r2SCAN predicts that YNb2O5N (P1) has an average Bader volume of Y of 12.1 Å^3, an average Bader volume of Nb of 9.5 Å^3, an average Bader volume of O of 13.1 Å^3 and an average Bader volume of N of 13.9 Å^3.
r2SCAN+rVV10 predicts that CaSnSe2F (P4/nmm) has an E_form of -1.95 eV per atom.